Simulation summary

reaction Mo(PhEt)2* → Mo(cyclo[C(CHCH3)CHCHCHCHCH])(PhEt)* + H* on Mo(110) precovered with 9.1 H per nm², 1.75 nm² cell, PhEt: ethylbenzene; optB88-vdW//rev-vdW-DF2 (remark: the same calculation in rev-vdW-DF2 missed its lab check on clean surfaces' barriers; any barrier to entering the layer is left out); ETS relative to the gas-phase reactant -1.45 eV
reaction Ru(EtCp)(dmpd)* → Ru(dmpd)* + (EtCp)* on Ru(0001), dmpd: 2,4-dimethylpentadienyl; rev-vdW-DF2 (remark: this method missed its lab check; a lower path, on which other bonds change too, may exist; DFT didn't follow the whole path; the saddle is mainly another motion than the bond's breaking); ETS relative to the gas-phase reactant -0.57 eV